First-principles data

| Crystal | Symmetry | Case | Functional | Result | experiment |
|---|---|---|---|---|---|
| SrMg$_3$GeN$_4$ | Cm, No. 8 | - | DFT-HSE06 | theoretical band gap 2.4 eV | - |
| TiGeSi | C2/c, No. 15 | (1 1 -1) surface | DFT-r2SCAN | surface energy 1.3 J/m2 | - |
| BaNi$_2$(AsO$_4$)$_2$ | R-3, No. 148 | - | r²SCAN+U | energy of formation -1.8 eV/atom | - |
| Ba$_2$CdAs$_2$ | Cmc2$_1$, No. 36 | - | r²SCAN+rVV10 | net moment 0.0 μB/atom | - |
| rhombohedral antimony(III) iodide | - | - | diffusion Monte Carlo on cohesion (with LDA's fixed nodes) | cohesive energy by diffusion Monte Carlo 1.96 eV per atom | cohesive energy = 1.73 eV per atom (heats of formation) |
| BaMgO$_2$ | P3$_1$21, No. 152 | - | DFT-r2SCAN | volume 17 Å³/atom | - |
| FeCo$_5$Ga$_2$ | P4/mmm, No. 123 | - | DFT-r2SCAN | self-consistent anisotropy field in r2SCAN -0.9 T; self-consistent magnetic hardness κ in r2SCAN 0.00; self-consistent bound on the energy product in r2SCAN 0 kJ/m³; magnetisation μ0M in r2SCAN 1.36 T | - |
| Cs$_2$GeSe$_3$ | C2/m, No. 12 | - | r²SCAN+rVV10 | net moment 0.0 μB/atom | - |
| Ge$_3$Se$_2$S | P3m1, No. 156 | - | r²SCAN+rVV10 | bulk modulus 40 GPa | - |
| Na2CoO3 | Cmc21 | - | DFT-r2SCAN | net moment 0.0 μB/atom | - |
| Ag2HgSnSe2S2 | Pc | (110) surface | r²SCAN+rVV10 | surface energy 0.3 J/m2 | - |
| epsilon-tetramanganese nitride | - | - | DFT-r2SCAN | shear modulus 91 GPa; Young's modulus 224 GPa | - |
| V4Mn3Os | Pmmm | no spin | DFT-r2SCAN | bulk modulus 274 GPa | - |
| Fe$_8$Co$_2$Ga | C2/m, No. 12 | (2 0 1) surface | DFT-r2SCAN | surface energy 2.4 J/m2 | - |
| Fe$_3$Ga$_3$Si$_2$ | P-1, No. 2 | - | PBEsol+DMFT at 600 K with a fixed double counting, paramagnetic | paramagnet's gap by DMFT 0.0 eV; mass enhancement by DMFT 1.82; electronic heat capacity coefficient γ by DMFT, per formula unit 29.4 mJ/(mol K²); largest instantaneous local moment along one axis by DMFT 1.83 μB; paramagnet's largest lasting local moment along one axis by DMFT 0.75 μB | - |
| Ni$_4$Au$_2$Si$_7$ | C2/m, No. 12 | (4 0 -1) surface, without spin polarization | DFT-r2SCAN | work function 4.8 eV | - |